DFT results

## the reaction WOCl4(g) + 5/3 Si3H8(g) → WSi2(s) + 2 SiCl2(g) + SiO(g) + 20/3 H2(g)
optB88-vdW//rev-vdW-DF2 results
remark: this method missed its lab check, putting depositions too far uphill
electronic reaction energy: 1.18 eV
reaction free energy with each gas at 1 bar (200 °C): -3.05 eV
reaction free energy with each gas at 1 bar (300 °C): -3.84 eV
reaction free energy with each gas at 1 bar (400 °C): -4.64 eV

## C₇H₄NO₄⁻(aq), singlet, protonated at ring N; ligand, in any protonation state: dipicolinate
ωB97M-V/SMD//B3LYP-D4 with no outer waters results
HOMO energy: -10.131 eV
LUMO energy (may be a diffuse state): -0.281 eV
continuum solvation energy: -284.8 kJ/mol
dipole moment (about the center of mass): 12.45 D

## gas-phase reaction BiH3 + NH3 → BiH2(NH2) + H2
r2SCAN-D4//PBE0-D3(BJ) results
remark: not checked against measurements; the barrier from the reactants' complex may be much higher
activation enthalpy at 298 K (one step, from separated reactants): 154.8 kJ/mol

## the first intermediate in the aqueous cleavage of the Sn-O bond of Sn(OH)3-OGa(OH)2(H2O) (a cluster model of an oxide of In, Ga, Zn or Sn, such as IGZO or ITO) by H2O2 (keeping its O-O bond), 3 further explicit waters, etchant at 1 mol/L, a path on which the metal first binds the new group; at this point: with the bond whole and a new group other than water on the metal
B3LYP-D4/C-PCM results
Sn-O distance (bond to the leaving group): 1.982 Å

## the reaction H2O* → OH* + H* on Al-terminated RuAl(100)
harmonic transition-state theory on r2SCAN+rVV10//rev-vdW-DF2 results
remark: the same calculation in rev-vdW-DF2 missed its lab check on barriers
log10 of the forward rate constant in s⁻¹ (200 °C): 9.4
log10 of the forward rate constant in s⁻¹ (300 °C): 9.9
log10 of the forward rate constant in s⁻¹ (400 °C): 10.3
log10 of the backward rate constant in s⁻¹ (300 °C, per site at unit coverages): 3.1
log10 of the reaction probability per collision from the gas (300 °C): -0.2

## reaction Ru(C6H6)(chd)* → Ru(chd)* + C6H6* on Ru(0001) precovered with 1.3 chd per nm², 1.59 nm² cell, chd: 1,3-cyclohexadiene
rev-vdW-DF2 results
remark: this method missed its lab check on clean surfaces' barriers; the search may have missed a lower arrangement of the layer; the path may rise further; only an estimate, as no saddle converged
activation barrier from the adsorbed reactant: 0.94 eV

## glassy InGaZnO₄, Zn atom (bonded to 3 O and 1 H; to 4 O without the defect; 1.75 Å from the defect) at an O vacancy holding one H (charge -1; as H on metal; the missing O was bonded to 1 In and 3 Zn; nearest metals Zn at 1.7 Å, Zn at 1.9 Å, Zn at 2.6 Å, In at 3.1 Å and Ga at 3.3 Å)
HSE06 on r2SCAN geometries results
remark: such values missed their lab check; a learned potential made the glass; metals trap two of the electrons, and in HSE06 such forms are almost never as stable as charge +1
quadrupole coupling C_Q of ⁶⁷Zn: 24.0 MHz

## hydroxylated monoclinic-phase HfO₂ (001), bridging OH site density 7.6 per nm², reaction O-H* + Ti(OiPr)4 → O-Ti(OiPr)3* + iPrOH (first ligand exchange), 1.06 nm² supercell
transition-state theory on r2SCAN+rVV10 results
remark: this method missed its lab check on barriers; a lower path may exist; crowded by its periodic images
log10 of the rate constant of crossing the barrier in s⁻¹ (from the adsorbed state, 100 °C): 9.2
log10 of the rate constant of crossing the barrier in s⁻¹ (from the adsorbed state, 200 °C): 10.0
log10 of the rate constant of crossing the barrier in s⁻¹ (from the adsorbed state, 300 °C): 10.5
log10 of the rate constant of crossing the barrier in s⁻¹ (from the adsorbed state, 400 °C): 10.8